RhAg3Cu4 (P2/m), +2.4% biaxial strain in the (001) plane, other dimensions held
functional: HSE06
theoretical bandgap energy: 0.00 eV

21H-silicon carbide, under biaxial strain of +1.5% in the (0001) plane
functional: HSE06
theoretical bandgap energy: 2.41 eV
measured: unstrained SiC (α (hexagonal), P63mc): band gap 3.0 eV

orthorhombic InO₇Ru₂Y (Imma, #74)
functional: HSE06
remark: not the ground state; doubtful
theoretical bandgap energy: 0.91 eV

orthorhombic Fe₂InY₂ (Cmmm, #65), under biaxial strain of +0.8% in the (010) plane
functional: optPBE-vdW
theoretical bandgap energy: 0.00 eV

SnPt2S2Se4 (Cm)
functional: HSE06+D3
theoretical bandgap energy: 1.27 eV

VPd3 (Pm-3m), +1% biaxial strain in the (001) plane, other dimensions held
functional: AM05
theoretical bandgap energy: 0.00 eV

rhombohedral F₆KU (R-3, #148)
functional: HSE06
theoretical bandgap energy: 4.37 eV

trigonal Pt₃S₄Se₆V₂ (P3m1, #156), under biaxial strain of -1.5% in the (0001) plane
functional: HSE06+D3(BJ)
theoretical bandgap energy: 0.00 eV

rhombohedral Al₃BGaN₅ (R3m, #160), in the InAl₃BN₅ lattice
functional: TASK
theoretical bandgap energy: 3.62 eV

InGa5Al2As8 (C2), at 1.5 GPa
functional: HSE06
theoretical bandgap energy: 1.54 eV

rhombohedral LaTe₂Tl (R-3m, #166)
functional: HSE06@PBE
theoretical bandgap energy: 1.44 eV

TaSn (P63/mmc)
functional: vdW-DF-cx
theoretical bandgap energy: 0.00 eV